Computed values

With DFT-r2SCAN, we obtain for BaCaGaF$_7$ (space group #13) a distance between the nearest gallium and fluorine atoms of 1.84 Å, a distance between the nearest calcium and fluorine atoms of 2.23 Å and a distance between the nearest barium and fluorine atoms of 2.58 Å.
With DFT-r2SCAN, we obtain for Sc3P (space group Pnma) a distance between the nearest scandium and phosphorus atoms of 2.66 Å.
With DFT-r2SCAN, we obtain for BaI$_2$·2H$_2$O (space group #15) a distance between the nearest oxygen and hydrogen atoms of 0.98 Å, a distance between the nearest hydrogen and iodine atoms of 2.64 Å and a distance between the nearest barium and oxygen atoms of 2.85 Å.
Calculations on Bi$_2$InS$_4$ (space group #55) with DFT-r2SCAN yield a distance between the nearest indium and sulfur atoms of 2.64 Å and a distance between the nearest bismuth and sulfur atoms of 2.68 Å.
With DFT-r2SCAN, we obtain for tetragonal LiNH$_2$ a distance between the nearest nitrogen and hydrogen atoms of 1.02 Å and a distance between the nearest lithium and nitrogen atoms of 2.04 Å.
With DFT-r2SCAN, we obtain for BiGaO$_3$ (space group #161) a distance between the nearest gallium and oxygen atoms of 1.93 Å and a distance between the nearest bismuth and oxygen atoms of 2.27 Å.
With r2SCAN+rVV10, we obtain for CsTbCdTe$_3$ (space group #63) a distance between the nearest cadmium and tellurium atoms of 2.79 Å, a distance between the nearest terbium and tellurium atoms of 3.12 Å and a distance between the nearest cesium and tellurium atoms of 3.81 Å.
With r2SCAN+U, we obtain for BiCrSnO$_6$ (space group #102) a distance between the nearest chromium and oxygen atoms of 1.99 Å, a distance between the nearest tin and oxygen atoms of 2.05 Å and a distance between the nearest bismuth and oxygen atoms of 2.10 Å.
With r2SCAN+U, we obtain for Ba$_7$Fe(BO$_3$)$_6$ (space group #148) a distance between the nearest boron and oxygen atoms of 1.37 Å, a distance between the nearest iron and oxygen atoms of 2.04 Å and a distance between the nearest barium and oxygen atoms of 2.64 Å.
Calculations on LaS2 (space group Pnma) with DFT-r2SCAN yield a distance between nearest sulfur atoms of 2.10 Å and a distance between the nearest lanthanum and sulfur atoms of 2.91 Å.
Calculations on 3R-ZnIn$_2$S$_4$ with r2SCAN+rVV10 yield a distance between the nearest zinc and sulfur atoms of 2.30 Å and a distance between the nearest indium and sulfur atoms of 2.44 Å.
Calculations on LiVP2O7 (space group P21) with r2SCAN+U yield a distance between the nearest phosphorus and oxygen atoms of 1.51 Å, a distance between the nearest lithium and oxygen atoms of 1.96 Å and a distance between the nearest vanadium and oxygen atoms of 1.96 Å.
With DFT-r2SCAN, we obtain for Ba$_3$Sb$_2$O$_6$ (space group #2) a distance between the nearest antimony and oxygen atoms of 1.93 Å and a distance between the nearest barium and oxygen atoms of 2.56 Å.
Calculations on Hf$_3$ZrO$_8$ (space group #1) with DFT-r2SCAN yield a distance between the nearest hafnium and oxygen atoms of 2.03 Å and a distance between the nearest zirconium and oxygen atoms of 2.04 Å.
Calculations on PbZrO$_3$ (space group #167) with DFT-r2SCAN yield a distance between the nearest zirconium and oxygen atoms of 2.10 Å and a distance between the nearest lead and oxygen atoms of 2.55 Å.
With DFT-r2SCAN, we obtain for Ba3HfSn2O9 (space group P-3m1) a distance between the nearest tin and oxygen atoms of 2.06 Å, a distance between the nearest hafnium and oxygen atoms of 2.08 Å and a distance between the nearest barium and oxygen atoms of 2.91 Å.
Calculations on Mg$_6$GaO$_8$ (space group #225) with DFT-r2SCAN yield a distance between the nearest gallium and oxygen atoms of 1.97 Å and a distance between the nearest magnesium and oxygen atoms of 2.10 Å.
With r2SCAN+U, we obtain for m = 4 monophosphate tungsten bronze W$_2$O$_4$(PO$_4$) a distance between the nearest phosphorus and oxygen atoms of 1.52 Å and a distance between the nearest tungsten and oxygen atoms of 1.82 Å.
With r2SCAN+rVV10, we obtain for GaAlTe3 (space group Cc) a distance between the nearest aluminum and tellurium atoms of 2.55 Å and a distance between the nearest gallium and tellurium atoms of 2.57 Å.
Calculations on KPb$_2$Br$_5$ (space group #140) with r2SCAN+rVV10 yield a distance between the nearest lead and bromine atoms of 2.92 Å and a distance between the nearest potassium and bromine atoms of 3.51 Å.
Calculations on marcasite-type CoAs$_2$ with DFT-r2SCAN yield a distance between the nearest cobalt and arsenic atoms of 2.34 Å.
With DFT-r2SCAN, we obtain for Ba$_2$Zn$_2$ClF$_7$ (space group #11) a distance between the nearest zinc and fluorine atoms of 1.99 Å, a distance between the nearest zinc and chlorine atoms of 2.51 Å and a distance between the nearest barium and fluorine atoms of 2.64 Å.
With r2SCAN+U, we obtain for Sr$_2$CrMoO$_6$ (space group #12) a distance between the nearest molybdenum and oxygen atoms of 1.90 Å, a distance between the nearest chromium and oxygen atoms of 1.96 Å and a distance between the nearest strontium and oxygen atoms of 2.62 Å.
Calculations on Zr$_5$ZnSn$_3$ (space group #193) with DFT-r2SCAN yield a distance between the nearest zirconium and zinc atoms of 2.74 Å, a distance between nearest zirconium atoms of 2.94 Å and a distance between the nearest zirconium and tin atoms of 2.96 Å.